Calculated properties

1. Pt2GeSi (space group P21/m), Si-site Ga (GaSi), 1 in every 8 substituted: DFT-PBEsol substitution energy -0.2 eV
2. RhCuAl4 (space group I422), Al-site Zn (ZnAl), 1 in every 16 substituted: vdW-DF2 (remark: doubtful: it includes the strain energy of another functional's geometry) substitution energy 0.4 eV
3. CuAl3 (space group P-3m1), Al-site Ge (GeAl) (next to 9 Al and 3 Cu), 1 in every 27 substituted: PET-OMat-S (machine-learned potential) substitution energy 0.5 eV
4. Mg3ZnO4 (space group Pm-3m), O-site S (SO) (next to 6 Mg), 1 in every 16 substituted: PBE+D3 (remark: doubtful: it includes the strain energy of another functional's geometry) substitution energy 4.6 eV
5. WMoSe4 (space group P-6m2), Sb substituting for W, 1 in 4: rev-vdW-DF2 substitution energy 4.4 eV
6. Hf6NiSb2 (space group P31m), Sb-site Cd (CdSb), 1 in every 6 substituted: DFT-PBE substitution energy 1.9 eV
7. SnGe (space group P3m1), Si substituting for Ge (next to 4 Ge), 1 in 12: optB88-vdW substitution energy 0.3 eV
8. Mo2SSe3 (space group P-6m2), Mo-site Bi (BiMo) (site 1 of 3), 1 in every 12 substituted: PBE+D3(BJ) substitution energy 4.7 eV
9. LaNi2SnSi (space group I4mm), Ga substituting for Si, 1 in 5: PET-OMAD-S (machine-learned potential) substitution energy 0.5 eV
10. CuAlGe2P4 (space group I-4), Al-site Si (SiAl), 1 in every 4 substituted: DFT (LDA) (remark: doubtful: it includes the strain energy of another functional's geometry) substitution energy 1.3 eV
11. 1H-CaAlSi, Si-site Ge (GeSi), 1 in every 8 substituted: SevenNet-0 (machine-learned potential) substitution energy -0.2 eV
12. Ta2NbWAl12 (space group Pmmm), Ge substituting for Al (site 1 of 6), 1 in 24: DFT-PBEsol substitution energy 0.6 eV